First-principles data

With HISS, we obtain for a chlorine-on-tellurium substitution (ClTe) in NbMoSe3Te (P-3m1, #164) (on 1 of 6 sublattice sites) a density of states N(E) averaged over approximately EF ± 0.4 eV of 0.306 states/eV per atom.